Relaxed structures from a DFT study of PO adsorbed on Rh(100)

They can include metastable forms and reference structures, such as a clean host or a free molecule. Learned potentials proposed many of the starting structures, and made any amorphous part.

A slab (OPRh80), relaxed in rev-vdW-DF2 with the first 48 atoms held:
82
Lattice="10.7803 0 0 0 10.7803 0 0 0 22.5" pbc="T T F"
Rh 0 0 6
Rh 2.695 0 6
Rh 5.39 0 6
Rh 8.085 0 6
Rh 0 2.695 6
Rh 2.695 2.695 6
Rh 5.39 2.695 6
Rh 8.085 2.695 6
Rh 0 5.39 6
Rh 2.695 5.39 6
Rh 5.39 5.39 6
Rh 8.085 5.39 6
Rh 0 8.085 6
Rh 2.695 8.085 6
Rh 5.39 8.085 6
Rh 8.085 8.085 6
Rh 1.347 1.347 7.906
Rh 4.043 1.347 7.906
Rh 6.738 1.347 7.906
Rh 9.433 1.347 7.906
Rh 1.347 4.043 7.906
Rh 4.043 4.043 7.906
Rh 6.738 4.043 7.906
Rh 9.433 4.043 7.906
Rh 1.347 6.738 7.906
Rh 4.043 6.738 7.906
Rh 6.738 6.738 7.906
Rh 9.433 6.738 7.906
Rh 1.347 9.433 7.906
Rh 4.043 9.433 7.906
Rh 6.738 9.433 7.906
Rh 9.433 9.433 7.906
Rh 0 0 9.811
Rh 2.695 0 9.811
Rh 5.39 0 9.811
Rh 8.085 0 9.811
Rh 0 2.695 9.811
Rh 2.695 2.695 9.811
Rh 5.39 2.695 9.811
Rh 8.085 2.695 9.811
Rh 0 5.39 9.811
Rh 2.695 5.39 9.811
Rh 5.39 5.39 9.811
Rh 8.085 5.39 9.811
Rh 0 8.085 9.811
Rh 2.695 8.085 9.811
Rh 5.39 8.085 9.811
Rh 8.085 8.085 9.811
Rh 1.351 1.348 11.734
Rh 4.043 1.347 11.739
Rh 6.735 1.347 11.733
Rh 9.433 1.348 11.731
Rh 1.353 4.048 11.721
Rh 4.042 4.04 11.735
Rh 6.733 4.047 11.723
Rh 9.432 4.046 11.734
Rh 1.344 6.738 11.735
Rh 4.043 6.738 11.727
Rh 6.74 6.738 11.734
Rh 9.432 6.738 11.738
Rh 1.353 9.427 11.722
Rh 4.043 9.435 11.735
Rh 6.733 9.428 11.722
Rh 9.432 9.43 11.734
Rh 0.012 2.705 13.61
Rh 2.698 2.701 13.555
Rh 5.387 2.7 13.555
Rh 8.075 2.707 13.61
Rh 0.007 5.393 13.555
Rh 2.695 5.389 13.554
Rh 5.393 5.389 13.554
Rh 8.082 5.394 13.555
Rh 0.006 8.082 13.555
Rh 2.695 8.087 13.554
Rh 5.393 8.086 13.554
Rh 8.081 8.082 13.555
Rh 0.011 10.769 13.609
Rh 2.699 10.776 13.555
Rh 5.388 10.775 13.555
Rh 8.075 10.77 13.611
P 9.435 1.348 14.966
O 9.432 1.349 16.46

A slab (OPRh80), relaxed in rev-vdW-DF2 with the first 48 atoms held:
82
Lattice="10.7803 0 0 0 10.7803 0 0 0 22.5" pbc="T T F"
Rh 0 0 6
Rh 2.695 0 6
Rh 5.39 0 6
Rh 8.085 0 6
Rh 0 2.695 6
Rh 2.695 2.695 6
Rh 5.39 2.695 6
Rh 8.085 2.695 6
Rh 0 5.39 6
Rh 2.695 5.39 6
Rh 5.39 5.39 6
Rh 8.085 5.39 6
Rh 0 8.085 6
Rh 2.695 8.085 6
Rh 5.39 8.085 6
Rh 8.085 8.085 6
Rh 1.347 1.347 7.906
Rh 4.043 1.347 7.906
Rh 6.738 1.347 7.906
Rh 9.433 1.347 7.906
Rh 1.347 4.043 7.906
Rh 4.043 4.043 7.906
Rh 6.738 4.043 7.906
Rh 9.433 4.043 7.906
Rh 1.347 6.738 7.906
Rh 4.043 6.738 7.906
Rh 6.738 6.738 7.906
Rh 9.433 6.738 7.906
Rh 1.347 9.433 7.906
Rh 4.043 9.433 7.906
Rh 6.738 9.433 7.906
Rh 9.433 9.433 7.906
Rh 0 0 9.811
Rh 2.695 0 9.811
Rh 5.39 0 9.811
Rh 8.085 0 9.811
Rh 0 2.695 9.811
Rh 2.695 2.695 9.811
Rh 5.39 2.695 9.811
Rh 8.085 2.695 9.811
Rh 0 5.39 9.811
Rh 2.695 5.39 9.811
Rh 5.39 5.39 9.811
Rh 8.085 5.39 9.811
Rh 0 8.085 9.811
Rh 2.695 8.085 9.811
Rh 5.39 8.085 9.811
Rh 8.085 8.085 9.811
Rh 1.35 1.348 11.725
Rh 4.043 1.347 11.724
Rh 6.735 1.348 11.725
Rh 9.433 1.334 11.729
Rh 4.043 4.042 11.728
Rh 9.433 4.032 11.736
Rh 1.334 4.057 11.744
Rh 6.752 4.057 11.744
Rh 1.347 6.736 11.73
Rh 4.043 6.741 11.732
Rh 6.738 6.736 11.73
Rh 1.355 9.437 11.716
Rh 4.042 9.428 11.734
Rh 6.73 9.437 11.716
Rh 9.433 9.426 11.743
Rh 9.433 6.732 11.75
Rh 0.005 2.67 13.546
Rh 8.08 2.67 13.546
Rh 0.007 0.001 13.552
Rh 2.693 0 13.551
Rh 5.392 0 13.551
Rh 8.078 0.001 13.552
Rh 2.697 2.692 13.553
Rh 5.388 2.692 13.553
Rh 0.065 5.348 13.626
Rh 8.021 5.347 13.627
Rh 2.711 5.389 13.551
Rh 5.374 5.389 13.551
Rh 2.692 8.092 13.551
Rh 5.393 8.092 13.551
Rh 0.021 8.086 13.653
Rh 8.063 8.087 13.652
O 9.434 5.652 15.203
P 9.431 7.289 15.247
